DFT results

Calculations on the (211) facet of famatinite-type In₀.₂₅Ga₀.₇₅P with DFT-r2SCAN yield a surface energy σ of 0.99 J m⁻².
Calculations on cubic double perovskite strontium aluminum niobate with DFT-r2SCAN yield an incompressibility of 184 GPa.
Calculations on the (112) surface of KAuSn (Pnma) with DFT-r2SCAN yield an electron work function of 3.01 eV.
With Boltzmann equation in r2SCAN+rVV10, we obtain for AlZnSbTe (R3m) a fraction of the phonon thermal conductivity carried by interband tunneling at 300 K (r2SCAN BTE) of 0.31 %, a highest-to-lowest directional ratio of lattice thermal conductivity κl at 300 K obtained by solving the BTE with r2SCAN force constants of 1.12, a smallest principal value of the lattice thermal conductivity tensor at 300 K from the Boltzmann transport equation with r²SCAN of 15.06 W m⁻¹ K⁻¹, a mean phonon Γ/ω at 300 K (r2SCAN BTE) of 0.65 % and a mean κ_lat at T = 300 K obtained by solving the phonon Boltzmann equation with r2SCAN force constants of 16.25 W m⁻¹ K⁻¹.